{"formula": "IrTi2N", "sg": "R-3m, #166", "xc": "r2SCAN meta-GGA", "interband ε_2 at 0.5 eV": 36, "interband ε_2 at 0.75 eV": 43, "interband ε_2 at 1 eV": 28, "interband ε_2 at 1.25 eV": 28, "interband ε_2 at 1.5 eV": 37, "interband ε_2 at 2 eV": 25}
{"formula": "Sn4CuIrLa2", "sg": "Amm2, #38", "xc": "r2SCAN meta-GGA", "interband ε_2 at 3 eV": 14, "interband ε_2 at 5 eV": 9.0}
{"formula": "VTa5Sb2", "sg": "P-4m2, #115", "xc": "r2SCAN meta-GGA", "interband ε_2 at 0.5 eV": 80, "interband ε_2 at 0.75 eV": 52, "interband ε_2 at 1 eV": 36, "interband ε_2 at 1.25 eV": 30, "interband ε_2 at 1.5 eV": 34, "interband ε_2 at 2 eV": 28}
{"formula": "NbVAl2", "sg": "P4/mmm", "xc": "r2SCAN meta-GGA", "interband ε_2 at 3 eV": 14, "interband ε_2 at 5 eV": 8.2}